{"compound": "orthorhombic zirconium molybdenum rhenium sulfide ZrMo₂ReS₈", "space_group": "Pmm2", "system": "Bi on the Mo site (BiMo) (site 2 of 2), substitution level 1/4", "method": "r²SCAN", "remark": "doubtful: it includes the strain energy of another functional's geometry", "substitution energy [eV]": 4.24}
{"compound": "AgHg2InTe4", "space_group": "I-42m", "system": "Sb substituting for Te, 1 in 16", "method": "LDA", "remark": "doubtful: it includes the strain energy of another functional's geometry", "substitution energy [eV]": 0.81}